r²SCAN predicts that CaYAl3O7 (P21) has a bulk over shear modulus of 2.21, a longitudinal sound speed of 7.40 km/s, a transverse sound speed of 3.93 km/s, a mean sound speed of 4.39 km/s, a Debye temperature of 565 K and a minimum lattice thermal conductivity of 1.6 W/(m K).
r²SCAN predicts that RuOsP4 (P2/m) has a bulk over shear modulus of 1.31, a longitudinal sound speed of 7.39 km/s, a transverse sound speed of 4.55 km/s, a mean sound speed of 5.02 km/s, a Debye temperature of 610 K and a minimum lattice thermal conductivity of 1.5 W/(m K).
r²SCAN+rVV10 predicts that La4Sb2N2S (C2/m) (remark: metallic, and in good metals electrons carry most of the heat) has a bulk over shear modulus of 1.71, a longitudinal sound speed of 3.51 km/s, a transverse sound speed of 2.01 km/s, a mean sound speed of 2.24 km/s, a Debye temperature of 222 K and a minimum lattice thermal conductivity of 0.46 W/(m K).
r²SCAN+U predicts that Ba4CaCu2Cr4F28 (C2) has a bulk over shear modulus of 2.47, a longitudinal sound speed of 4.10 km/s, a transverse sound speed of 2.10 km/s, a mean sound speed of 2.35 km/s, a Debye temperature of 292 K and a minimum lattice thermal conductivity of 0.80 W/(m K).
r²SCAN+U predicts that Ba2Co(BO3)2 (C2/m) has a bulk over shear modulus of 2.36, a longitudinal sound speed of 4.66 km/s, a transverse sound speed of 2.42 km/s, a mean sound speed of 2.71 km/s, a Debye temperature of 340 K and a minimum lattice thermal conductivity of 0.94 W/(m K).
r²SCAN predicts that Gd2W3O12 (Pbcn) has a bulk over shear modulus of 2.22, a longitudinal sound speed of 3.37 km/s, a transverse sound speed of 1.79 km/s, a mean sound speed of 2.00 km/s, a Debye temperature of 213 K and a minimum lattice thermal conductivity of 0.50 W/(m K).
r²SCAN gives LaPdAsO (P4/nmm) (remark: metallic, and in good metals electrons carry most of the heat) a bulk over shear modulus of 2.29, a longitudinal sound speed of 4.38 km/s, a transverse sound speed of 2.30 km/s, a mean sound speed of 2.58 km/s, a Debye temperature of 289 K and a minimum lattice thermal conductivity of 0.71 W/(m K).
r²SCAN gives Al2(SeO4)3 (R-3) a bulk over shear modulus of 1.43, a longitudinal sound speed of 5.71 km/s, a transverse sound speed of 3.43 km/s, a mean sound speed of 3.80 km/s, a Debye temperature of 480 K and a minimum lattice thermal conductivity of 1.3 W/(m K).
r²SCAN gives Pd8Bi (I4/mmm) (remark: metallic, and in good metals electrons carry most of the heat) a bulk over shear modulus of 4.97, a longitudinal sound speed of 4.13 km/s, a transverse sound speed of 1.65 km/s, a mean sound speed of 1.86 km/s, a Debye temperature of 221 K and a minimum lattice thermal conductivity of 0.65 W/(m K).
r²SCAN predicts that Sr6CdHf(BO3)6 (R-3) has a bulk over shear modulus of 1.86, a longitudinal sound speed of 5.29 km/s, a transverse sound speed of 2.96 km/s, a mean sound speed of 3.30 km/s, a Debye temperature of 422 K and a minimum lattice thermal conductivity of 1.2 W/(m K).
r²SCAN predicts that Ca2MgCu6 (P-3m1) (remark: metallic, and in good metals electrons carry most of the heat) has a bulk over shear modulus of 6.15, a longitudinal sound speed of 3.90 km/s, a transverse sound speed of 1.42 km/s, a mean sound speed of 1.62 km/s, a Debye temperature of 187 K and a minimum lattice thermal conductivity of 0.56 W/(m K).
r²SCAN predicts that Ag2RuO4 (C2/m) has a bulk over shear modulus of 2.93, a longitudinal sound speed of 4.77 km/s, a transverse sound speed of 2.31 km/s, a mean sound speed of 2.59 km/s, a Debye temperature of 332 K and a minimum lattice thermal conductivity of 0.96 W/(m K).
r²SCAN predicts that NpIr2 (Fd-3m) (remark: metallic, and in good metals electrons carry most of the heat) has a bulk over shear modulus of 2.31, a longitudinal sound speed of 4.18 km/s, a transverse sound speed of 2.19 km/s, a mean sound speed of 2.45 km/s, a Debye temperature of 278 K and a minimum lattice thermal conductivity of 0.69 W/(m K).
r²SCAN+rVV10 gives YPSe3S (P-1) a bulk over shear modulus of 2.08, a longitudinal sound speed of 2.90 km/s, a transverse sound speed of 1.57 km/s, a mean sound speed of 1.75 km/s, a Debye temperature of 176 K and a minimum lattice thermal conductivity of 0.38 W/(m K).
r²SCAN gives Fe2Pt (C2/m) (remark: metallic, and in good metals electrons carry most of the heat) a bulk over shear modulus of 5.94, a longitudinal sound speed of 4.36 km/s, a transverse sound speed of 1.62 km/s, a mean sound speed of 1.83 km/s, a Debye temperature of 230 K and a minimum lattice thermal conductivity of 0.75 W/(m K).
r²SCAN+rVV10 gives PdPtSe4 (P2/m) (remark: metallic, and in good metals electrons carry most of the heat) a bulk over shear modulus of 1.83, a longitudinal sound speed of 3.41 km/s, a transverse sound speed of 1.92 km/s, a mean sound speed of 2.14 km/s, a Debye temperature of 233 K and a minimum lattice thermal conductivity of 0.54 W/(m K).